DFT results

* Hg2OS (I-42d): TPSS (remark: doubtful: it includes the strain energy of another functional's geometry) formation energy from the elements -0.1 eV/atom
* SrCuGe (I41md), (100) surface plane, film thickness 8.6 Å: HSE electron work function 3.1 eV
* InGa7N8 (Pm), Mg substituting for Ga (site 2 of 7), 1 in 14: vdW-DF (remark: doubtful: it includes the strain energy of another functional's geometry) substitution energy E_sub 0.4 eV
* In2Ga2S3Se3 (R3): GGA-PBEsol lattice parameter along the a axis 6.526 Å, c-axis lattice parameter 17.52 Å